Simulation summary

At the PBE level, MnO [P42/mnm] shows a ΔHf of -1.33 eV/atom. When MnO (cubic, Fm-3m) is measured, the formation enthalpy is -385 kJ/mol (298 K).